First-principles data

La2Te (102) [Pnma] by r2SCAN+rVV10 → surface energy 0.80 J/m²
Ti3GaN4 (310) [Pm-3m] by r²SCAN → surface energy 1.32 J/m²
In2MgCu2S5 (100) [Cm] by r²SCAN (remark: may be polar) → surface energy 0.67 J/m²
Au5Ba (21-31) [P6/mmm] by r2SCAN+rVV10 → surface energy 1.01 J/m²
CuYSb2 (112) [P4/nmm] by GGA-PBEsol → surface energy 0.84 J/m²
Ca3Ga2N4 [C2/c], (010) surface by r²SCAN → surface energy 1.14 J/m²
Os2Ni5 (221) [C2/c], spin-restricted by r²SCAN → surface energy 2.70 J/m²
Rh2CdS4 (100) [Fd-3m], alternative termination by r²SCAN (remark: may be polar) → surface energy 1.05 J/m²
InAs2Se6 (11-1) [C2/c] by r2SCAN+rVV10 → surface energy 0.16 J/m²
GaNdSb2 (110) [I-42d] by r2SCAN+rVV10 → surface energy 0.89 J/m²
Sc4As3S [Pm-3m], (100) surface by r²SCAN → surface energy 0.71 J/m²
P2-type CoNaO2 (10-11), spin-restricted by r2SCAN+U (remark: may be polar) → surface energy 1.72 J/m²
CdAl4As4Se [Imm2], (110) surface by r²SCAN → surface energy 0.89 J/m²
SnZn2GeP4 (110) [I-4] by r²SCAN → surface energy 0.85 J/m²
Co13Pr3B2 (11-23) [P6/mmm] by r²SCAN → surface energy 1.78 J/m²
SnSrI4 (201) [C2/m] by r²SCAN → surface energy 0.11 J/m²
Ga2CuAgTe2Se2 (001) [C2] by r2SCAN+rVV10 → surface energy 0.59 J/m²
Bi5Ba3O12 (110) [Ia-3d] by r²SCAN → surface energy 0.25 J/m²
wurtzite GaP (10-10) by r²SCAN → surface energy 0.78 J/m²; vs observed: GaP (zinc-blende, F-43m): surface energy = 1.9 J/m² ((110) face)
AlCuNi (111) [P4mm], spin-restricted by r²SCAN → surface energy 1.85 J/m²
CuLi2Sb (110) [F-43m] by r²SCAN → surface energy 0.57 J/m²
Al9Ni3Er (02-21) [R32], spin-restricted by r²SCAN → surface energy 1.69 J/m²
PdHf2 (103) [I4/mmm] by r²SCAN → surface energy 1.76 J/m²
Ni2Co7 (0001) [P-31m] by r²SCAN → surface energy 2.21 J/m²
RhMnGe4 (114) [I4/mcm] by r²SCAN → surface energy 0.79 J/m²
TlAgHgSe3 [Cm], (001) surface by r2SCAN+rVV10 → surface energy 0.36 J/m²
In4GeSb2Te (110) [I-42m] by r²SCAN → surface energy 0.45 J/m²
GaMgF5 (001) [C2/c] by r²SCAN (remark: may be polar) → surface energy 1.03 J/m²
PtSc2Ge (001) [Amm2] by r²SCAN → surface energy 1.15 J/m²
RuCs4O5 (100) [C2] by r²SCAN → surface energy 0.28 J/m²
tetragonal MoB (112) by r²SCAN → surface energy 2.72 J/m²
L21 TiCo2Ge (331) by r²SCAN → surface energy 2.40 J/m²